Computed values

Germanium at the gallium position paired with hydrogen in an interstitial position in β-gallium oxide (space group C2/m) (charge 0, at a 4-fold site of Ga, C1 symmetry, local vibrational mode: the highest of 3, mainly a stretch of Ge-H) was studied in RPBE at r2SCAN's lattice, where its harmonic frequency ω equals 1953 cm^-1.

Within rev-vdW-DF2, SiHCH3* ⟶ SiCH3* + H* at the Si-terminated (011) facet of PtSi (lattice constants b < a < c) (remark: this method missed its lab check) is found to have an activation energy (E<sub>a</sub>) relative to the adsorbed reactant state of 0.39 eV.

Cu3AsS4 (space group P-43m) (r2SCAN structure) was studied in r2SCAN meta-GGA, where its resistivity–mean free path product, constant-λ approximation equals 41.2 ×10⁻¹⁶ Ω m².

Within rev-vdW-DF2, substitutional F on one Si site 4.5 Å below the Si-terminated CoSi<sub>2</sub>(111) surface (F relaxes off the site) is found to have a vertical offset of F above the highest atoms of the clean substrate of -5.07 Å, an off-site displacement of F of 1.03 Å, a closest fluorine–silicon contact distance of 1.79 Å, a closest fluorine–cobalt contact distance of 2.07 Å, a Bader effective charge of F of -0.85 e and a maximum atomic displacement d<sub>max</sub> in the host of 0.27 Å.

Within PBE0-D3(BJ)//ωB97X-D3(BJ), the gas-phase ion-pair formation e⁻ + ClOF → ClO⁺ + F⁻ + e⁻ (remark: not checked against measurements) is found to have a 0 K thermochemical threshold energy of 9.08 eV.

An I atom (bonded to 3 Co of the surface; one of 2 alike) of reacted SiH2I2 (split into SiH (on Co), H (on Co) and 2 × I (on Co)) on bare Co(0001) surface (coverage 1.19 per nm²) was studied in PBEsol ΔSCF on r2SCAN+rVV10 geometries (remark: its lab check passed, but had no case like this; other products may be lower), where its I 3d5/2 binding energy (referenced to the Fermi level, calibrated to one measured line) equals 619.55 eV.

Within transition-state theory on r2SCAN+rVV10, MoO2Cl2 adsorbed on a full inhibitor layer of HCOOH (bound by HCOOH + NH2* → CHO2* + NH3; 4.3 per nm²) on amorphous Si3N4 with 4.3 NH2 and 4.3 NH per nm² (1.16 nm² cell) (remark: not checked against measurements; one patch of a glass that a learned potential made; the slab has a lower form; with estimated vibrations) is found to have an Arrhenius activation energy E<sub>a</sub>,des for desorption of the intact molecule, T = 400 °C of 0.84 eV, a log10(ν<sub>des</sub> / s⁻¹) for desorption of the intact molecule at 400 °C of 17.3, a log10 k<sub>des</sub> (k<sub>des</sub> in s⁻¹) for desorption of the intact molecule at 250 °C of 9.2, a log10 k<sub>des</sub> (k<sub>des</sub> in s⁻¹) for desorption of the intact molecule at 400 °C of 11.0 and a log10 k<sub>des</sub> (k<sub>des</sub> in s⁻¹) for desorption of the intact molecule at 550 °C of 12.1.

Within BEEF-vdW on rev-vdW-DF2 geometries, an ordered monolayer of the thiol C2H6S (R-SH → RS* + ½ H2, R = ethyl) on bare Mo(110) (4.77 molecules per nm², 1 per cell) (remark: this kind of calculation missed its lab check; such changes were mostly too negative) is found to have a work function change upon coating of -1.89 eV.

A Zn atom (bonded to 4 O; 3.15 Å from the defect) at interstitial H (charge -1; as a hydroxyl; nearest metals Zn at 2.3 Å, Zn at 2.5 Å, Zn at 2.6 Å, In at 2.7 Å and Zn at 3.0 Å) in amorphous In-Zn oxide (In:Zn = 1:3) was studied in LAK on r2SCAN geometries (remark: such values missed their lab check; a learned potential made the glass; it may ionize in a larger cell; metals trap two of the electrons, and in HSE06 such forms are almost never as stable as charge +1), where its ⁶⁷Zn quadrupolar coupling constant C_Q equals 15.3 MHz.

tetragonal (P42/nmc) Hf<sub>0.5</sub>Zr<sub>0.5</sub>O<sub>2</sub>:Y,H with Y at a cation-site fraction of 3.12% and H at an anion-site fraction of 1.56% (stress-free, one quasi-random Zr16Hf15YO63H cell) was studied in r2SCAN meta-GGA (remark: not checked against measurements), where its pseudocubic short-axis length equals 5.082 Å, its intermediate axis length of the pseudocubic unit cell equals 5.084 Å and its longest pseudocubic axis equals 5.217 Å.

A Zn atom (bonded to 4 O; 3.93 Å from the defect) at an O vacancy holding two H (charge 0; as two H on metals; the missing O was bonded to 1 In and 2 Ga; nearest metals Ga at 2.0 Å, Ga at 2.0 Å, In at 2.4 Å, Zn at 2.9 Å and Zn at 3.0 Å) in InGaZnO<sub>4</sub> in the amorphous phase was studied in LAK on r2SCAN geometries (remark: such values missed their lab check; a learned potential made the glass), where its ⁶⁷Zn quadrupolar coupling constant C_Q equals 28.3 MHz.

Tetrakis(dimethylamido)hafnium adsorbed on a full inhibitor layer of acetic acid (bound by AcOH + OH* → C2H3O2* + H2O; 3.4 per nm²) on amorphous SiO2 with 4.1 OH per nm² (1.45 nm² cell, gas at 10 Pa) was studied in transition-state theory on rev-vdW-DF2//r2SCAN+rVV10 (remark: not checked against measurements; one patch of a glass that a learned potential made; the slab has a lower form; with estimated vibrations), where its lg θ<sub>eq</sub> for molecular adsorption at 250 °C, with no reactions considered equals -11.3.